DFT results

DFT (LDA) run on tetragonal Si3CGe2 (I-4m2), nitrogen replacing carbon, 1 in 5 finished: cell parameter a = 3.637 angstrom, c = 15.31 angstrom, average distance from the dopant site to its 4 nearest neighbors = 2.109 angstrom, per-atom volume change ΔV/V_0 = 0.633 %